First-principles data

Formula; System; Functional; Remark; Result
pristine RuAl (110) facet; "surface Ru atom (bonded to 6 Al and 4 Ru, and to F of the adsorbate; 0.1 Å above the adsorbate-free surface's top heavy atom) beside intact adsorbed CF3, coverage 1.00 per nm²"; RPBE ΔSCF on r²SCAN+rVV10 geometries; "its lab check passed, but had no case like this; its calibration, in a metal, may not carry over; at best metastable, as a reacted form is lower"; Ru 3d5/2 XPS peak position on a Fermi-referenced binding-energy scale calibrated with one measured line 278.63 eV
bare (0001)-oriented ruthenium surface; "surface Ru atom (bonded to 9 Ru, and to 2 C and Ru of the adsorbate; 0.2 Å above the adsorbate-free surface's top heavy atom; one of 3 alike) beside intact adsorbed tricarbonyl(2,3-dimethylbutadiene)ruthenium, coverage 0.99 per nm²"; r²SCAN ΔSCF on r²SCAN+rVV10 geometries; "its lab check passed, but had no case like this; at best metastable, as a reacted form is lower"; "Ru 3d5/2 XPS peak position on a Fermi-referenced binding-energy scale calibrated with one measured line 279.69 eV; Ru 3d5/2 binding energy shift relative to the substrate peak -0.31 eV; initial-state contribution to the Ru 3d5/2 core-level shift relative to the substrate peak -0.27 eV; Ru 3d5/2 XPS shift due to final-state effects, measured from the substrate's own peak -0.04 eV"